First-principles data

Ti2SiCrC4 [P3m1] (on the lattice of Ti2SiMoC4) was studied in HSE, where its largest spin moment on one atom equals 2.156 μB.